Computed values

rutile TiO$_{2}$ codoped with 2 Mg_Ti and 4 Sb_Ti per 12 f.u. (lowest arrangement found, stress-free, space group Pmmn, the ideal rutile cell's axes a ≤ b) was studied in DFT (LDA) (remark: the same calculation in r2SCAN+rVV10 missed its lab check; undoped rutile TiO2 comes out much too soft), where its soft-mode frequency along a equals 65 cm-1, its soft-mode frequency along b equals 65 cm-1, its soft-mode frequency along c equals 170 cm-1, its soft-mode share of the ionic permittivity along a equals 0.18, its soft-mode share of the ionic permittivity along b equals 0.18 and its soft-mode share of the ionic permittivity along c equals 0.14. Within DFT (LDA), perovskite BaTiO3 with 2 Sr for Ba and 2 Hf for Ti in 8 formula units (one quasi-random cell, stress-free, space group Cm, pseudocubic axes a ≤ b ≤ c) (remark: the same calculation in r2SCAN+rVV10 missed its lab check; the cell is polar, so this may be a frozen ferroelectric's response) is found to have a soft-mode frequency along a of 180 cm-1, a soft-mode frequency along b of 180 cm-1, a soft-mode frequency along c of 154 cm-1, a soft-mode share of the ionic permittivity along a of 0.21, a soft-mode share of the ionic permittivity along b of 0.21 and a soft-mode share of the ionic permittivity along c of 0.34. perovskite-type SrZrO$_{3}$ in which 1 Sr are replaced by La and 1 Sr by K, per 8 formula units (most stable configuration found, stress-free, Pm symmetry, pseudocubic setting (a ≤ b ≤ c)) was studied in DFT-PBEsol (remark: the same calculation in r2SCAN+rVV10 missed its lab check; the cell is polar, so this may be a frozen ferroelectric's response), where its soft-mode frequency along a equals 113 cm-1, its soft-mode frequency along b equals 213 cm-1, its soft-mode frequency along c equals 152 cm-1, its soft-mode share of the ionic permittivity along a equals 0.19, its soft-mode share of the ionic permittivity along b equals 0.22 and its soft-mode share of the ionic permittivity along c equals 0.11. Within DFT-PBEsol, BaZrO$_{3}$ perovskite with 2 Nd on Ba sites and 1 barium vacancy per 8 f.u. (lowest-energy ordering among those sampled, stress-free, SG Pmm2, pseudocubic lattice parameters ordered a ≤ b ≤ c) (remark: the same calculation in r2SCAN+rVV10 missed its lab check; the cell is polar, so this may be a frozen ferroelectric's response) is found to have a soft-mode frequency along a of 219 cm-1, a soft-mode frequency along b of 193 cm-1, a soft-mode frequency along c of 48 cm-1, a soft-mode share of the ionic permittivity along a of 0.12, a soft-mode share of the ionic permittivity along b of 0.12 and a soft-mode share of the ionic permittivity along c of 0.14. Within DFT-PBEsol, perovskite (BaZrO$_{3}$)_8 containing 1 Zr-site Al and 1 O-site F (zero-stress geometry in P4, lowest-energy atomic arrangement found, axes chosen so that a$_{pc}$ ≤ b$_{pc}$ ≤ c$_{pc}$) (remark: the same calculation in r2SCAN+rVV10 missed its lab check; its symmetry isn't settled) is found to have a soft-mode frequency along a of 112 cm-1, a soft-mode frequency along b of 112 cm-1, a soft-mode frequency along c of 91 cm-1, a soft-mode share of the ionic permittivity along a of 0.20, a soft-mode share of the ionic permittivity along b of 0.20 and a soft-mode share of the ionic permittivity along c of 0.20. CaO:Sr (rock salt, 8 Sr_Ca in 16 f.u.) (one SQS realization, zero-stress geometry, s.g. P1, a ≤ b ≤ c in pseudocubic notation) was studied in r2SCAN+rVV10 (remark: this method missed its lab check), where its soft-mode frequency along a equals 187 cm-1, its soft-mode frequency along b equals 178 cm-1, its soft-mode frequency along c equals 181 cm-1, its soft-mode share of the ionic permittivity along a equals 0.20, its soft-mode share of the ionic permittivity along b equals 0.14 and its soft-mode share of the ionic permittivity along c equals 0.11. rutile TiO2 with 1 Ga for Ti and 1 interstitial Li in 16 formula units (lowest arrangement found, stress-free, space group Cm, the ideal rutile cell's axes a ≤ b) was studied in DFT (LDA) (remark: the same calculation in r2SCAN+rVV10 missed its lab check; the rutile cell can't hold a distortion that may lower it; undoped rutile TiO2 comes out much too soft), where its soft-mode frequency along a equals 131 cm-1, its soft-mode frequency along b equals 82 cm-1, its soft-mode frequency along c equals 101 cm-1, its soft-mode share of the ionic permittivity along a equals 0.17, its soft-mode share of the ionic permittivity along b equals 0.14 and its soft-mode share of the ionic permittivity along c equals 0.16. a rocksalt MgO/ZnO (111) superlattice (3/1 cation-layer stacking, stress-free, R$\bar{3}$m symmetry, a$_{pc}$ ≤ b$_{pc}$ ≤ c$_{pc}$) was studied in DFT (LDA) (remark: the same calculation in r2SCAN+rVV10 missed its lab check), where its soft-mode frequency along a equals 128 cm-1, its soft-mode frequency along b equals 128 cm-1, its soft-mode frequency along c equals 128 cm-1, its soft-mode share of the ionic permittivity along a equals 0.12, its soft-mode share of the ionic permittivity along b equals 0.12 and its soft-mode share of the ionic permittivity along c equals 0.12. Within DFT-PBEsol, perovskite (BaTiO$_{3}$)_8 containing 1 Ba-site La and 1 Ti-site Al (1 SQS cell, unstressed, sp. gr. R3m, a$_{pc}$ ≤ b$_{pc}$ ≤ c$_{pc}$) (remark: the same calculation in r2SCAN+rVV10 missed its lab check; the cell is polar, so this may be a frozen ferroelectric's response) is found to have a soft-mode frequency along a of 79 cm-1, a soft-mode frequency along b of 79 cm-1, a soft-mode frequency along c of 79 cm-1, a soft-mode share of the ionic permittivity along a of 0.18, a soft-mode share of the ionic permittivity along b of 0.18 and a soft-mode share of the ionic permittivity along c of 0.18. the 8-formula-unit perovskite BaZrO$_{3}$ cell containing 1 W in place of Zr and 1 vacant Ba site (most stable configuration found, fully relaxed, R3m symmetry, pseudocubic a ≤ b ≤ c) was studied in DFT-PBEsol (remark: the same calculation in r2SCAN+rVV10 missed its lab check), where its soft-mode frequency along a equals 106 cm-1, its soft-mode frequency along b equals 106 cm-1, its soft-mode frequency along c equals 106 cm-1, its soft-mode share of the ionic permittivity along a equals 0.13, its soft-mode share of the ionic permittivity along b equals 0.13 and its soft-mode share of the ionic permittivity along c equals 0.13. Within r2SCAN+rVV10, perovskite BaTiO3 with 1 Si for Ti in 8 formula units (stress-free, space group Cm, pseudocubic axes a ≤ b ≤ c) (remark: this method missed its lab check; functionals give different forms of the perovskite cell; functionals disagree on how polar it is; the cell is polar, so this may be a frozen ferroelectric's response) is found to have a soft-mode frequency along a of 171 cm-1, a soft-mode frequency along b of 170 cm-1, a soft-mode share of the ionic permittivity along a of 0.52, a soft-mode share of the ionic permittivity along b of 0.15 and a soft-mode share of the ionic permittivity along c of 0.15. rutile TiO$_{2}$ with 1 Bi_Ti and 1 H_i per 16-f.u. cell (space group P1, lowest-energy configuration sampled, fully relaxed at zero pressure, a ≤ b in the parent rutile frame) was studied in r2SCAN+rVV10 (remark: this method missed its lab check; the rutile cell can't hold a distortion that may lower it; functionals disagree on how polar it is; the cell is polar, so this may be a frozen ferroelectric's response; undoped rutile TiO2 comes out much too soft), where its soft-mode frequency along a equals 30 cm-1, its soft-mode frequency along b equals 30 cm-1, its soft-mode frequency along c equals 45 cm-1, its soft-mode share of the ionic permittivity along a equals 0.45, its soft-mode share of the ionic permittivity along b equals 0.57 and its soft-mode share of the ionic permittivity along c equals 0.13. rutile TiO$_{2}$ with 1 Ti replaced by V and 1 O by N in a supercell of 16 formula units (lowest-energy config. found, stress = 0, SG Cm, ideal rutile axes, a ≤ b) was studied in r2SCAN+rVV10 (remark: this method missed its lab check; the cell is polar, so this may be a frozen ferroelectric's response; undoped rutile TiO2 comes out much too soft), where its soft-mode frequency along a equals 61 cm-1, its soft-mode frequency along b equals 61 cm-1, its soft-mode frequency along c equals 78 cm-1, its soft-mode share of the ionic permittivity along a equals 0.26, its soft-mode share of the ionic permittivity along b equals 0.26 and its soft-mode share of the ionic permittivity along c equals 0.20. Within DFT (LDA), the 8-formula-unit perovskite SrZrO$_{3}$ cell containing 2 Er in place of Zr and 1 vacant O site (most stable configuration found, stress-free, Pm symmetry, pseudocubic setting (a ≤ b ≤ c)) (remark: the same calculation in r2SCAN+rVV10 missed its lab check; the cell is polar, so this may be a frozen ferroelectric's response) is found to have a soft-mode frequency along a of 61 cm-1, a soft-mode frequency along b of 216 cm-1, a soft-mode frequency along c of 66 cm-1, a soft-mode share of the ionic permittivity along a of 0.15, a soft-mode share of the ionic permittivity along b of 0.20 and a soft-mode share of the ionic permittivity along c of 0.11.